DFT results

## InGaZnO₄ (amorphous, quench rate = 3 K/ps), Zn atom (bonded to 4 O; 2.44 Å from the defect) at interstitial H (charge +1; as a hydroxyl; nearest metals Zn at 2.4 Å, In at 2.7 Å, Zn at 2.9 Å, Ga at 3.0 Å and Zn at 3.0 Å)
LAK on r²SCAN geometries results
remark: such values missed their lab check; a learned potential made the glass; includes a lasting rearrangement of the glass; the sign means little, as η is near 1
C_Q (e²qQ/h) of ⁶⁷Zn: -7.6 MHz